{"compound": "α-cristobalite SiO2(101) with a single-silanol density of 4.9 nm⁻²", "system": "band of the bend of CH bonded to two C and Ru (mixed with the C-C stretch of CH bonded to two C and Ru; the 4th highest in wavenumber of 5 such; one mode per cell) at the reacting site before the step O-Ru(C5H5)* + H2O → O-Ru(OH)* + CpH (earlier: RuCp2 binds at O-H and loses Cp as CpH), cell area 1.6 nm²", "method": "r2SCAN+rVV10", "remark": "such values missed their lab check in r2SCAN+rVV10", "harmonic frequency ω [cm^-1]": 990, "ν̃_harm with H replaced by ²H [cm^-1]": 768}
{"compound": "bare monoclinic HfO2(-111)", "system": "reacted SF4 (split into F3S (on Hf and O) and F (on Hf)), coverage 0.76 per nm²", "method": "r2SCAN on r2SCAN+rVV10 geometries", "remark": "other products may be lower", "adsorbate-induced vacuum level shift relative to the adsorbate-free surface [eV]": 0.18}